DFT results

DFT (PBEsol) run on Pt6ZnAl (space group P4/mmm) finished: unit-cell edge length a = 3.879 Å, cell length c = 7.725 Å, density ρ = 18.04 g/cc, mean nearest-neighbor separation = 2.729 Å, mean bond length at the Pt site for 12-fold coordination = 2.739 Å
DFT (PBEsol) run on wurtzite Si0.5Ge0.5 finished: unit-cell edge length a = 3.913 Å, cell length c = 6.461 Å
PBE+D3(BJ) run on ordered Ta0.75Nb0.25S2 (space group Pmm2), Se_S defect (site 1 of 4), 1 of 16 replaced finished: unit-cell edge length a = 3.309 Å, b-axis length = 11.69 Å, cell length c = 5.728 Å, average nearest-neighbor distance at the 3-coordinate dopant site = 2.595 Å, relative change in mean atomic volume = 0.838 %
DFT-LDA run on Li5TlIn (space group R3m) finished: unit-cell edge length a = 4.558 Å, cell length c = 19.74 Å, density ρ = 4.965 g/cc, mean nearest-neighbor separation = 2.741 Å, separation of the closest pair of atoms = 2.720 Å